According to r2SCAN+rVV10, monoclinic HgCdO2(010) grown on hexagonal WSe2(0001) has a work of separation of 0.400 J/m2, a shortest film–substrate distance of 3.04 angstrom and an interface dipole Δ of 0.216 eV.
According to r2SCAN+rVV10, Sr3Si2As4 (space group C2/c) has a K_0 of 48 GPa.